DFT results

| crystal | functional | remark | result |
|---|---|---|---|
| one Au atom on free-standing pristine monolayer MoS2 in the 1H phase, under 6% biaxial tension | rev-vdW-DF2 on r²SCAN+rVV10 geometries | the same calculation in r2SCAN+rVV10 missed its lab check | E_ads at the most favorable site, referenced to the isolated atom, positive for binding 0.91 eV; energy of the transition state for crossing the sheet, with the free atom as zero 0.88 eV |
| one Zn atom on a free-standing pristine MoSe2 monolayer with the trigonal prismatic 1H structure | r²SCAN+rVV10 | this method missed its lab check | E_ads at the most favorable site, referenced to the isolated atom, positive for binding 0.20 eV; energy of the transition state for crossing the sheet, with the free atom as zero 3.12 eV; formation energy at the most stable site, referenced to bulk Zn 1.49 eV; relative energy of the pass-through transition state (zero: Zn atom in its bulk) 4.81 eV |